ωB97M-V//r2SCAN+rVV10 predicts that the reaction C6H6O3P* + H* → C6H6 + HO3P* at a full inhibitor layer of phenylphosphonic acid (bound by PhPO3H2 + OH* → PC6H5O3* + H* + H2O; 3.3 per nm²) on amorphous HfO2 with 6.7×10¹⁴ OH/cm² (A = 1.19 nm² per cell) (remark: r2SCAN+rVV10 missed its lab check on layers' densities and losses; one patch of a glass that a learned potential made; other bonds change too) has a reaction energy (to the adsorbed products) of 2.15 eV, a reaction energy (to the separated products) of 2.84 eV and a desorption energy of the gaseous product of 0.69 eV.